Simulation summary

triclinic NbSe₂Cl₂ in #2 by HSE06 -> calculated direct gap Eg^dir 1.92 eV
trigonal MgCdTeS in #156 by HSE06 -> calculated direct gap Eg^dir 1.67 eV, calculated SOC-corrected band gap 1.37 eV, theoretical density 4.26 g/cm^3, ΔE vs. competing phases 135 meV atom⁻¹
orthorhombic Cu₂ZnSiTe₂S₂ in #42 by HSE06 -> calculated direct gap Eg^dir 0.96 eV, calculated SOC-corrected band gap 0.95 eV
monazite-type BiPO4 in P21/c by HSE06 -> calculated direct gap Eg^dir 5.42 eV